Compound  Space group  Case  Theory  Remark  Segregation energy per H atom from the bulk to the relaxed fracture surface (negative for an embrittler) [eV]  Relative change in relaxed W_sep vs. the pure crystal [%]  Relaxed work of separation W_sep (both surfaces combined) [J/m^2]
GaAs  F-43m  cleavage through a sheet of interstitial H in the (110) plane, 4.4 H per nm² or 1 per primitive cell of the plane, neutral cell, cut between atomic planes 2.00 Å apart, with Ga and As outermost on both sides  HSE06 on r²SCAN geometries  not checked against measurements; the guests' form in the crystal is probably only metastable  -1.28  -67.5  0.436